Computed values

a substrate-free ZrO₂ film 6 cation layers thick, cut parallel to the (-111) plane of the monoclinic P21/c crystal (each face with 2 H₂O taken up, 2 La-for-Zr substitution plus 1 O vacancy per 44 Å² cell, subsurface dopants in the second cation layer) was studied in LDA on r²SCAN+rVV10 geometries (remark: the same calculation in r2SCAN+rVV10 missed its lab check), where its segregation energy from the film's middle (negative if favorable) equals -0.253 eV per La.